Calculated properties

KReF6 [#225] was studied in DFT-r2SCAN, where its spin polarisation near the Fermi level equals 100 % and its largest spin moment on one atom equals 1.686 μB.
Sc4AgNi2Li [#166] was studied in BEEF-vdW, where its density of states within about 0.2 eV of the Fermi level equals 0.771 states/eV per atom.